Computed values

With r2SCAN + T-matrix and Boltzmann transport, we obtain for a chlorine substitutional (Cl(C)) in cubic diamond (C) (charge +2, 1 unpaired electron, no free-carrier scattering, 1e20 defects/cm³) (remark: this method missed its lab check on dopants that give free carriers; leaves out scattering by the defect's spin or reorientation) a lattice thermal conductivity at 200 K of 995 W/(m K), a lattice thermal conductivity at 400 K of 445 W/(m K) and a lattice thermal conductivity at 600 K of 384 W/(m K). Calculations on substitutional lithium on the aluminum site (Li(Al)) in AlAs (charge -2, no free-carrier scattering, 1e20 defects/cm³) with HSE06 (partly with r2SCAN force constants) + T-matrix and Boltzmann transport (remark: the same calculation in r2SCAN missed its lab check on dopants that give free carriers; the defect's scattering is probably a little low; the change in the bonds probably reaches beyond the atoms calculated) yield a lattice thermal conductivity at 200 K of 53.7 W/(m K), a lattice thermal conductivity at 400 K of 31.4 W/(m K) and a lattice thermal conductivity at 600 K of 22.8 W/(m K).